Calculated properties

With PET-OMat-S+D3(BJ) (machine-learned potential), we obtain for Hf₃Si₃P₈ (space group C2, monoclinic) an E_form of -0.36 eV per atom. Calculations on Au₂CsBr₃ (space group Cmcm, orthorhombic) with LAK (remark: doubtful: it includes the strain energy of another functional's geometry) yield an E_form of -0.89 eV per atom. Calculations on Al₄GaY₃O₁₂ (space group R3, rhombohedral) with SevenNet-l3i5 (machine-learned potential) yield an E_form of -3.02 eV per atom. With DFT-PBEsol, we obtain for Al₂YScO₆ (space group P4/mmm, tetragonal) an E_form of -3.16 eV per atom. With DFT-PBE, we obtain for VTiO₃ (space group R3c, rhombohedral) (remark: not the ground state) an E_form of -2.61 eV per atom. With DFT-PBEsol, we obtain for WSnO₅ (space group I4mm, tetragonal) (remark: doubtful: it includes the strain energy of another functional's geometry) an E_form of -1.74 eV per atom. Calculations on NiPtFeMn (space group Pmmm, orthorhombic) with revPBE (remark: not the ground state; doubtful: it includes the strain energy of another functional's geometry) yield an E_form of -0.11 eV per atom. With PET-MAD-S 1.6 (machine-learned potential), we obtain for HfSiGe₂ (space group R3m, rhombohedral) an E_form of 0.33 eV per atom. Calculations on BaPbO2 (space group R-3m) with PBE+D3(BJ) yield an E_form of -1.52 eV per atom. With DFT-PBE, we obtain for NaAl2NbO6 (space group P4mm) an E_form of -2.31 eV per atom. Calculations on C36 Co₂Nb with DFT (r2SCAN) (remark: doubtful: it includes the strain energy of another functional's geometry) yield an E_form of 0.00 eV per atom. In the lab, Co2Nb (Fd-3m) shows a formation enthalpy of -13.7 kcal/mol, or -0.198 eV/atom (298 K). With PET-OMat-S (machine-learned potential), we obtain for ordered InTe₀.₅Se₀.₂₅S₀.₂₅ (space group Cm, monoclinic) an E_form of -0.37 eV per atom. Calculations on Tl2CrO2F (space group P-3m1) with PBE+U yield an E_form of -1.68 eV per atom. With DFT (LDA), we obtain for WMoS3O (space group P1) (remark: doubtful: it includes the strain energy of another functional's geometry) an E_form of -1.03 eV per atom. With DFT (r2SCAN), we obtain for Mg₃Pb₂As₂O₂ (space group I4/mmm, tetragonal) an E_form of -1.12 eV per atom. Calculations on ZrSi2O6 (space group C222) with DFT-PBEsol yield an E_form of -2.98 eV per atom. With SevenNet-l3i5 (machine-learned potential), we obtain for cinnabar-phase HgSe an E_form of -0.06 eV per atom. In the lab, HgSe (sphalerite, F-43m) shows a formation enthalpy of -59.413 kJ/mol (298 K). With PBE+D3(BJ), we obtain for InGa7Se7S (space group P3m1) an E_form of -0.57 eV per atom. Calculations on HgBa2Ca2Pd3O8 (space group P4/mmm) with DFT (LDA) (remark: doubtful: it includes the strain energy of another functional's geometry) yield an E_form of -1.87 eV per atom. Calculations on L12 Au3Ag (space group Pm-3m) with WC yield an E_form of -0.05 eV per atom. With DFT (LDA), we obtain for GaSc₂N₃ (space group C2/c, monoclinic) (remark: doubtful: it includes the strain energy of another functional's geometry) an E_form of -1.64 eV per atom. With PBE+D3(BJ), we obtain for TiWSSe₃ (space group P3m1, trigonal) an E_form of -0.85 eV per atom. With revPBE, we obtain for Al₃B₅C (space group Amm2, orthorhombic) (remark: doubtful: it includes the strain energy of another functional's geometry) an E_form of 0.13 eV per atom. Calculations on ordered Ga₀.₂₅In₀.₇₅N (space group P3m1, trigonal) with vdW-DF-cx yield an E_form of -0.27 eV per atom.